Computed values

r2SCAN meta-GGA gives Sc4RuRh3 (Pmmm, No. 47) a reflectance (λ = 450 nm) of 34 %, a reflectance (λ = 550 nm) of 41 %, a reflectance (λ = 633 nm) of 57 % and a reflectance (λ = 650 nm) of 59 %.

r2SCAN+rVV10 predicts that La3PSe2 (C2/c, No. 15) has a reflectance (λ = 450 nm) of 22 %, a reflectance (λ = 550 nm) of 16 %, a reflectance (λ = 633 nm) of 8 % and a reflectance (λ = 650 nm) of 7 %.

r2SCAN meta-GGA predicts that LiTa2Ru3 (P4/mmm) has a reflectance (λ = 450 nm) of 54 %, a reflectance (λ = 550 nm) of 56 %, a reflectance (λ = 633 nm) of 55 % and a reflectance (λ = 650 nm) of 54 %.

r2SCAN meta-GGA gives Sc2Ni2Pt (P4/mbm, No. 127) a reflectance (λ = 450 nm) of 52 %, a reflectance (λ = 550 nm) of 58 %, a reflectance (λ = 633 nm) of 62 % and a reflectance (λ = 650 nm) of 62 %.

r2SCAN meta-GGA predicts that Ca3TaNb3N8 (R-3m, No. 166) has a reflectance (λ = 450 nm) of 34 %, a reflectance (λ = 550 nm) of 29 %, a reflectance (λ = 633 nm) of 24 % and a reflectance (λ = 650 nm) of 22 %.

r2SCAN meta-GGA gives TiNb3C2As2 (P3m1) a reflectance (λ = 450 nm) of 48 %, a reflectance (λ = 550 nm) of 50 %, a reflectance (λ = 633 nm) of 55 % and a reflectance (λ = 650 nm) of 55 %.

r2SCAN meta-GGA gives Pd8AuSn6 (R-3, No. 148) a reflectance (λ = 450 nm) of 56 %, a reflectance (λ = 550 nm) of 58 %, a reflectance (λ = 633 nm) of 64 % and a reflectance (λ = 650 nm) of 66 %.

r2SCAN meta-GGA gives Sr2Ni3PdSb4 (P-4m2, No. 115) a reflectance (λ = 450 nm) of 33 %, a reflectance (λ = 550 nm) of 39 %, a reflectance (λ = 633 nm) of 50 % and a reflectance (λ = 650 nm) of 53 %.

r2SCAN meta-GGA predicts that ZrZnIn (C2/m, No. 12) has a reflectance (λ = 450 nm) of 44 %, a reflectance (λ = 550 nm) of 45 %, a reflectance (λ = 633 nm) of 48 % and a reflectance (λ = 650 nm) of 49 %.

r2SCAN meta-GGA gives Sc2PdAl (P4/mmm, No. 123) a reflectance (λ = 450 nm) of 48 %, a reflectance (λ = 550 nm) of 49 %, a reflectance (λ = 633 nm) of 54 % and a reflectance (λ = 650 nm) of 55 %.

r2SCAN meta-GGA predicts that IrGaGe2 (Cmcm, No. 63) has a reflectance (λ = 450 nm) of 53 %, a reflectance (λ = 550 nm) of 50 %, a reflectance (λ = 633 nm) of 51 % and a reflectance (λ = 650 nm) of 51 %.

r2SCAN meta-GGA gives Co2Pt3 (I4/mmm, No. 139) a reflectance (λ = 450 nm) of 65 %, a reflectance (λ = 550 nm) of 67 %, a reflectance (λ = 633 nm) of 69 % and a reflectance (λ = 650 nm) of 69 %.

r2SCAN meta-GGA predicts that NiCu4Zn15 (P4/mmm, No. 123) has a reflectance (λ = 450 nm) of 68 %, a reflectance (λ = 550 nm) of 70 %, a reflectance (λ = 633 nm) of 75 % and a reflectance (λ = 650 nm) of 75 %.

r2SCAN meta-GGA gives Nb5Ru6Pd (Immm) a reflectance (λ = 450 nm) of 61 %, a reflectance (λ = 550 nm) of 60 %, a reflectance (λ = 633 nm) of 60 % and a reflectance (λ = 650 nm) of 60 %.

r2SCAN meta-GGA gives Ti2PdZn (I4/mmm, No. 139) a reflectance (λ = 450 nm) of 48 %, a reflectance (λ = 550 nm) of 50 %, a reflectance (λ = 633 nm) of 51 % and a reflectance (λ = 650 nm) of 51 %.

r2SCAN meta-GGA predicts that AgSb (P-1) has a reflectance (λ = 450 nm) of 59 %, a reflectance (λ = 550 nm) of 58 %, a reflectance (λ = 633 nm) of 56 % and a reflectance (λ = 650 nm) of 56 %.

r2SCAN+rVV10 predicts that PdSb4 (P21/c) has a reflectance (λ = 450 nm) of 55 %, a reflectance (λ = 550 nm) of 55 %, a reflectance (λ = 633 nm) of 57 % and a reflectance (λ = 650 nm) of 57 %.

r2SCAN meta-GGA predicts that Mg2In9Bi (P4/mmm, No. 123) has a reflectance (λ = 450 nm) of 89 %, a reflectance (λ = 550 nm) of 89 %, a reflectance (λ = 633 nm) of 88 % and a reflectance (λ = 650 nm) of 88 %.

r2SCAN meta-GGA gives TiNb5Ru10B4 (P4/m, No. 83) a reflectance (λ = 450 nm) of 58 %, a reflectance (λ = 550 nm) of 59 %, a reflectance (λ = 633 nm) of 57 % and a reflectance (λ = 650 nm) of 57 %.

r2SCAN meta-GGA gives AmOBr (P4/nmm, No. 129) a reflectance (λ = 450 nm) of 15 %, a reflectance (λ = 550 nm) of 14 %, a reflectance (λ = 633 nm) of 12 % and a reflectance (λ = 650 nm) of 12 %.

r2SCAN meta-GGA gives Pt5Ge2 (C2/c, No. 15) a reflectance (λ = 450 nm) of 53 %, a reflectance (λ = 550 nm) of 57 %, a reflectance (λ = 633 nm) of 61 % and a reflectance (λ = 650 nm) of 62 %.

r2SCAN meta-GGA predicts that BaAl11 (I41/amd, No. 141) has a reflectance (λ = 450 nm) of 82 %, a reflectance (λ = 550 nm) of 83 %, a reflectance (λ = 633 nm) of 84 % and a reflectance (λ = 650 nm) of 84 %.

r2SCAN meta-GGA gives pyrite-type OsO2 a reflectance (λ = 450 nm) of 52 %, a reflectance (λ = 550 nm) of 79 %, a reflectance (λ = 633 nm) of 77 % and a reflectance (λ = 650 nm) of 78 %.

r2SCAN meta-GGA gives CaMgCu2Si2 (P-3m1, No. 164) a reflectance (λ = 450 nm) of 45 %, a reflectance (λ = 550 nm) of 39 %, a reflectance (λ = 633 nm) of 31 % and a reflectance (λ = 650 nm) of 34 %.